Computed values

Cd2Zn2Se3Te (C2), biaxially strained by -0.5% in the (001) plane; r2SCAN; energy relative to the unstrained structure: 0.403 meV atom⁻¹; average in-plane normal stress (+ tensile, − compressive): -0.360 GPa
Pt5PdCo6 (Immm), biaxially strained by +0.8% in the (001) plane; EAM (force field); average in-plane normal stress (+ tensile, − compressive): 1.605 GPa
zirconium monogermanide (ZrGe) (P63/mmc), input structure: wurtzite (B4); r2SCAN; electronic density of states near the Fermi level (within about 0.2 eV): 0.179 states/eV per atom; energy difference ΔE with respect to the Pnma phase: 400.5 meV atom⁻¹
HgPb2ZnSeTe3 (Pmm2); PBEsol; crystallographic density D_x: 6.518 g cm⁻³; mean nearest-neighbour distance: 2.733 Å; unit-cell edge length a: 4.506 Å; unit-cell edge length b: 9.260 Å; c lattice constant: 6.973 Å; mean distance between the lead site and the 4 closest atoms: 3.063 Å